Computed values

With LAK ΔSCF on r2SCAN geometries, we obtain for an O atom (neighbours Zn at 1.96 Å (which has 3 O), In at 2.09 Å (5 O), In at 2.12 Å (5 O); 3.19 Å from the defect) at interstitial H (charge -1; as H on metal; nearest metals Zn at 1.6 Å, Zn at 1.7 Å, Ga at 3.7 Å, In at 3.8 Å and Zn at 3.9 Å) in low-density a-InGaZnO4 (ρ = 4.75 g/cm³) (remark: not checked against measurements; a learned potential made the glass; usually not the lowest form at this charge; includes a lasting rearrangement of the glass; without the cell's charged background, about 0.2 eV higher per unit of positive charge) an O 1s XPS binding energy shift vs. the mean over O atoms in the defect-free film of -0.95 eV.